## amorphous InGaZnO4 of low density (5.24 g/cm³), O atom (bonded to 2 In, 1 Ga and 1 Zn; 3.91 Å from the defect) at an O vacancy holding one H (charge -1; as H on metal; the missing O was bonded to 2 Ga and 2 Zn; nearest metals Ga at 1.8 Å, Zn at 2.5 Å, Ga at 2.9 Å, In at 3.3 Å and Zn at 3.5 Å)
r²SCAN results
remark: such values missed their lab check; a learned potential made the glass; it may ionize in a larger cell; metals trap two of the electrons, and in HSE06 such forms are almost never as stable as charge +1; includes a lasting rearrangement of the glass
quadrupole coupling C_Q of ¹⁷O: 3.18 MHz
field-gradient asymmetry η: 0.51

## amorphous In-Ga-Zn oxide (In:Ga:Zn = 1:3:2), O atom (bonded to 2 In and 2 Zn; 3.11 Å from the defect) at interstitial H (charge +1; as a hydroxyl; nearest metals Zn at 2.4 Å, Zn at 2.5 Å, In at 2.6 Å, Ga at 2.6 Å and In at 2.7 Å)
r²SCAN results
remark: such values missed their lab check; a learned potential made the glass
quadrupole coupling C_Q of ¹⁷O: 1.80 MHz
field-gradient asymmetry η: 0.78

## In-Ga-Zn oxide (amorphous, 1:1:4 metal atomic ratio), O atom (bonded to 4 Zn; 3.17 Å from the defect) at an O vacancy holding two H (charge 0; as two H on metals; the missing O was bonded to 1 Ga and 2 Zn; nearest metals Zn at 1.8 Å, Zn at 1.9 Å, Ga at 2.4 Å, Zn at 3.3 Å and Ga at 3.3 Å)
HSE06 on r2SCAN geometries results
remark: such values missed their lab check; a learned potential made the glass
quadrupole coupling C_Q of ¹⁷O: 1.62 MHz

## In-Ga-Zn oxide (amorphous, 5:1:6 metal atomic ratio), O atom (bonded to 2 In and 2 Zn; 2.75 Å from the defect) at interstitial H (charge -1; as a hydroxyl; nearest metals In at 2.6 Å, In at 2.7 Å, In at 2.7 Å, Zn at 2.8 Å and Ga at 2.9 Å)
LAK on r2SCAN geometries results
remark: such values missed their lab check; a learned potential made the glass; metals trap two of the electrons, and in HSE06 such forms are almost never as stable as charge +1; includes a lasting rearrangement of the glass
quadrupole coupling C_Q of ¹⁷O: 1.73 MHz

## amorphous In-Ga-Zn oxide (In:Ga:Zn = 3:1:1), O atom (bonded to 2 In and 1 Zn; to 3 In and 1 Zn without the defect; 3.28 Å from the defect) at an O vacancy (charge 0; the missing O was bonded to 3 In and 1 Ga; nearest metals Ga at 1.6 Å, In at 1.8 Å, In at 2.4 Å, In at 2.7 Å and In at 3.4 Å)
LAK on r2SCAN geometries results
remark: such values missed their lab check; a learned potential made the glass
quadrupole coupling C_Q of ¹⁷O: 2.90 MHz

## In-Ga-Zn oxide (amorphous, 3:1:2 metal atomic ratio), O atom (bonded to 1 In and 3 Zn at 1.91 to 2.22 Å), quenched sample no. 6, free of defects
HSE06 on r2SCAN geometries results
remark: such values missed their lab check; a learned potential made the glass
quadrupole coupling C_Q of ¹⁷O: 4.43 MHz

## Ga-Zn-O in the amorphous phase (Ga:Zn at. ratio 2:1), O atom (bonded to 2 Ga and 2 Zn; 3.51 Å from the defect) at an O vacancy holding one H (charge -1; as H on metal; the missing O was bonded to 2 Ga and 2 Zn; nearest metals Ga at 1.1 Å, Ga at 1.7 Å, Zn at 2.5 Å, Ga at 3.2 Å and Zn at 3.4 Å)
LAK on r2SCAN geometries results
remark: such values missed their lab check; a learned potential made the glass; metals trap two of the electrons, and in HSE06 such forms are almost never as stable as charge +1; includes a lasting rearrangement of the glass; the sign means little, as η is near 1
quadrupole coupling C_Q of ¹⁷O: -2.23 MHz

## In-Ga-Zn oxide (amorphous, 2:1:1 metal atomic ratio), O atom (bonded to 1 In, 1 Ga and 1 Zn at 1.90 to 2.05 Å), quenched sample no. 3, free of defects
LAK on r2SCAN geometries results
remark: such values missed their lab check; a learned potential made the glass
quadrupole coupling C_Q of ¹⁷O: 5.46 MHz

## amorphous In-Ga-Zn oxide (In:Ga:Zn = 2:2:1), O atom (bonded to 2 In and 1 Ga; 2.77 Å from the defect) at interstitial H (charge -1; as H on metal; nearest metals Zn at 1.7 Å, Ga at 1.7 Å, Ga at 3.1 Å, Ga at 3.4 Å and Zn at 3.5 Å)
LAK on r2SCAN geometries results
remark: such values missed their lab check; a learned potential made the glass; usually not the lowest form at this charge
quadrupole coupling C_Q of ¹⁷O: 4.53 MHz

## In-Zn-O in the amorphous phase (In:Zn at. ratio 5:1), O atom (bonded to 4 In; 3.97 Å from the defect) (the higher in coupling of 2 such) at an O vacancy (charge +2; the missing O was bonded to 4 In; nearest metals In at 2.1 Å, In at 2.2 Å, In at 2.3 Å, In at 2.3 Å and In at 3.4 Å)
HSE06 on r2SCAN geometries results
remark: such values missed their lab check; a learned potential made the glass; includes a lasting rearrangement of the glass
quadrupole coupling C_Q of ¹⁷O: 2.55 MHz

## amorphous In-Ga oxide (In:Ga = 1:1), O atom (bonded to 3 In and 1 Ga; 3.01 Å from the defect) at an O vacancy holding one H (charge +1; as H on metal; the missing O was bonded to 1 In and 2 Ga; nearest metals Ga at 1.7 Å, In at 2.2 Å, Ga at 2.8 Å, In at 3.4 Å and Ga at 3.6 Å)
HSE06 on r2SCAN geometries results
remark: such values missed their lab check; a learned potential made the glass; includes a lasting rearrangement of the glass
quadrupole coupling C_Q of ¹⁷O: 3.09 MHz

## In-Ga-O in the amorphous phase (In:Ga at. ratio 2:1), O atom (bonded to 3 In and 1 Ga at 1.90 to 2.43 Å), quenched sample no. 1, free of defects
r²SCAN results
remark: such values missed their lab check; a learned potential made the glass
quadrupole coupling C_Q of ¹⁷O: -3.09 MHz
field-gradient asymmetry η: 0.86

## In-Zn-O in the amorphous phase (In:Zn at. ratio 1:1), O atom (bonded to 2 In and 2 Zn; 3.44 Å from the defect) at interstitial H (charge -1; as H on metal; nearest metals In at 1.8 Å, Zn at 2.3 Å, Zn at 2.6 Å, Zn at 2.7 Å and In at 3.2 Å)
LAK on r2SCAN geometries results
remark: such values missed their lab check; a learned potential made the glass; usually not the lowest form at this charge
quadrupole coupling C_Q of ¹⁷O: 2.70 MHz

## amorphous Ga₂O₃, O atom (bonded to 3 Ga at 1.83 to 2.01 Å), quenched sample no. 3, free of defects
r2SCAN with semicore states results
remark: such values missed their lab check; a learned potential made the glass
quadrupole coupling C_Q of ¹⁷O: 5.93 MHz

## In-Ga-Zn oxide (amorphous, 4:2:3 metal atomic ratio), O atom (bonded to 2 In and 2 Zn at 2.00 to 2.21 Å), quenched sample no. 1, free of defects
r2SCAN with semicore states results
remark: such values missed their lab check; a learned potential made the glass
quadrupole coupling C_Q of ¹⁷O: 2.79 MHz

## In-Zn-O in the amorphous phase (In:Zn at. ratio 1:3), O atom (bonded to 2 In and 2 Zn; 2.84 Å from the defect) at interstitial H (charge +1; as a hydroxyl; nearest metals Zn at 2.1 Å, Zn at 2.4 Å, In at 2.6 Å, In at 2.7 Å and Zn at 2.7 Å)
HSE06 on r2SCAN geometries results
remark: such values missed their lab check; a learned potential made the glass; includes a lasting rearrangement of the glass; the sign means little, as η is near 1
quadrupole coupling C_Q of ¹⁷O: 1.57 MHz

## In-Ga-Zn oxide (amorphous, 5:1:3 metal atomic ratio), O atom (bonded to 1 In and 2 Ga at 1.87 to 2.15 Å), quenched sample no. 4, free of defects
LAK on r2SCAN geometries results
remark: such values missed their lab check; a learned potential made the glass
quadrupole coupling C_Q of ¹⁷O: 4.31 MHz

## In-Ga-O in the amorphous phase (In:Ga at. ratio 1:2), O atom (neighbours Ga at 1.82 Å (which has 4 O), Ga at 1.87 Å (5 O), Ga at 2.10 Å (5 O); 2.42 Å from the defect) at an O vacancy holding one H (charge -1; as H on metal; the missing O was bonded to 4 Ga; nearest metals Ga at 1.7 Å, Ga at 2.0 Å, Ga at 2.2 Å, Ga at 2.2 Å and Ga at 3.3 Å)
LAK on r2SCAN geometries results
remark: such values missed their lab check; a learned potential made the glass; it may ionize in a larger cell; metals trap two of the electrons, and in HSE06 such forms are almost never as stable as charge +1
quadrupole coupling C_Q of ¹⁷O: 5.85 MHz
field-gradient asymmetry η: 0.23

## In-Ga-Zn oxide (amorphous, 1:4:1 metal atomic ratio), O atom (bonded to 3 Ga; 2.43 Å from the defect) at interstitial H (charge -1; as H on metal; nearest metals Zn at 1.6 Å, Ga at 1.8 Å, Ga at 2.7 Å, Ga at 3.4 Å and Ga at 3.4 Å)
HSE06 on r2SCAN geometries results
remark: such values missed their lab check; a learned potential made the glass; usually not the lowest form at this charge
quadrupole coupling C_Q of ¹⁷O: 5.71 MHz

## In-Ga-O in the amorphous phase (In:Ga at. ratio 1:5), O atom (bonded to 1 In and 3 Ga; to 1 In and 2 Ga without the defect; 2.07 Å from the defect) at an O vacancy holding one H (charge -1; as H on metal; the missing O was bonded to 3 Ga; nearest metals Ga at 2.1 Å, Ga at 2.2 Å, Ga at 2.3 Å, Ga at 3.1 Å and Ga at 3.7 Å)
r²SCAN results
remark: such values missed their lab check; a learned potential made the glass; metals trap two of the electrons, and in HSE06 such forms are almost never as stable as charge +1; includes a lasting rearrangement of the glass; the sign means little, as η is near 1
quadrupole coupling C_Q of ¹⁷O: 1.88 MHz
field-gradient asymmetry η: 0.98

## amorphous Ga-Zn oxide (Ga:Zn = 1:2), O atom (bonded to 1 Ga and 2 Zn; 3.08 Å from the defect) at an O vacancy holding one H (charge +1; as H on metal; the missing O was bonded to 4 Zn; nearest metals Zn at 1.8 Å, Zn at 2.0 Å, Zn at 2.5 Å, Zn at 3.0 Å and Ga at 3.0 Å)
LAK on r2SCAN geometries results
remark: such values missed their lab check; a learned potential made the glass
quadrupole coupling C_Q of ¹⁷O: 4.66 MHz

## amorphous In₂O₃, O atom (bonded to 4 In; 3.90 Å from the defect) at an O vacancy holding one H (charge -1; as H on metal; the missing O was bonded to 3 In; nearest metals In at 1.4 Å, In at 1.9 Å, In at 2.3 Å, In at 3.1 Å and In at 3.8 Å)
r²SCAN results
remark: such values missed their lab check; a learned potential made the glass; metals trap two of the electrons, and in HSE06 such forms are almost never as stable as charge +1
quadrupole coupling C_Q of ¹⁷O: 2.66 MHz
field-gradient asymmetry η: 0.29

## amorphous In-Ga-Zn oxide (In:Ga:Zn = 3:2:1), O atom (bonded to 3 In and 1 Ga; 3.94 Å from the defect) at an O vacancy holding one H (charge +1; as H on metal; the missing O was bonded to 3 In and 1 Ga; nearest metals Ga at 2.1 Å, In at 2.2 Å, In at 2.3 Å, In at 2.6 Å and Zn at 3.6 Å)
HSE06 on r2SCAN geometries results
remark: such values missed their lab check; a learned potential made the glass
quadrupole coupling C_Q of ¹⁷O: 2.40 MHz

## In-Zn-O in the amorphous phase (In:Zn at. ratio 1:2), O atom (bonded to 1 In and 3 Zn; 3.19 Å from the defect) at interstitial H (charge -1; as a hydroxyl; nearest metals In at 2.6 Å, Zn at 2.7 Å, In at 2.8 Å, Zn at 2.8 Å and Zn at 2.9 Å)
r²SCAN results
remark: such values missed their lab check; a learned potential made the glass; metals trap two of the electrons, and in HSE06 such forms are almost never as stable as charge +1; includes a lasting rearrangement of the glass
quadrupole coupling C_Q of ¹⁷O: -2.32 MHz
field-gradient asymmetry η: 0.53

## In-Ga-Zn oxide (amorphous, 1:3:6 metal atomic ratio), O atom (bonded to 1 In, 1 Ga and 1 Zn; 3.88 Å from the defect) at an O vacancy (charge +2; the missing O was bonded to 2 In, 1 Ga and 1 Zn; nearest metals In at 2.0 Å, Zn at 2.2 Å, Ga at 2.3 Å, In at 2.7 Å and Zn at 3.3 Å)
HSE06 on r2SCAN geometries results
remark: such values missed their lab check; a learned potential made the glass; includes a lasting rearrangement of the glass
quadrupole coupling C_Q of ¹⁷O: 6.33 MHz

## In-Ga-Zn oxide (amorphous, 2:3:1 metal atomic ratio), O atom (bonded to 2 In and 2 Ga; 2.80 Å from the defect) at an O vacancy (charge +2; the missing O was bonded to 1 In and 2 Ga; nearest metals In at 2.2 Å, Ga at 2.2 Å, Ga at 2.3 Å, In at 3.4 Å and Zn at 3.4 Å)
HSE06 on r2SCAN geometries results
remark: such values missed their lab check; a learned potential made the glass
quadrupole coupling C_Q of ¹⁷O: -2.84 MHz

## In-Ga-Zn oxide (amorphous, 1:1:2 metal atomic ratio), O atom (bonded to 1 In, 1 Ga and 2 Zn; 3.62 Å from the defect) at interstitial H (charge +1; as a hydroxyl; nearest metals Zn at 2.3 Å, Zn at 2.5 Å, Ga at 2.5 Å, In at 2.9 Å and Ga at 3.0 Å)
HSE06 on r2SCAN geometries results
remark: such values missed their lab check; a learned potential made the glass; the sign means little, as η is near 1
quadrupole coupling C_Q of ¹⁷O: -2.57 MHz

## In-Ga-Zn oxide (amorphous, 2:1:2 metal atomic ratio), O atom (bonded to 4 In; 3.16 Å from the defect) at interstitial H (charge +1; as a hydroxyl; nearest metals Ga at 2.3 Å, Ga at 2.5 Å, Zn at 2.7 Å, Ga at 3.3 Å and In at 3.3 Å)
r²SCAN results
remark: such values missed their lab check; a learned potential made the glass; includes a lasting rearrangement of the glass
quadrupole coupling C_Q of ¹⁷O: -1.17 MHz
field-gradient asymmetry η: 0.86